formula & symmetry & case & theory & result \\
\hline
Pd & Fm-3m & In on Pd's site at the 1/2⟨110⟩ edge dislocation, Burgers vector 1/2⟨110⟩, line along ⟨112⟩, glide plane (111), one defect per 9.5 Å of line & GGA-PBEsol & shortest bond length of In at the dislocation core 2.72 angstrom; net charge of In at the dislocation core from Löwdin population analysis -0.54 e; lowest-energy site to core center distance 3.5 angstrom; excess Voronoi volume of its most stable site in the clean dislocation core 3.8 % \\
SiC & P63mc & In on Si's site at the threading edge (a-type) dislocation, 4H polytype, Burgers vector 1/3⟨11-20⟩, line along [0001], glide plane (1-100), lowest core structure found, one defect per 10.1 Å of line & r²SCAN & nearest-neighbor distance of In in bulk, q = -1 2.13 angstrom; Löwdin atomic charge on In in the bulk (q = -1) 0.66 e \\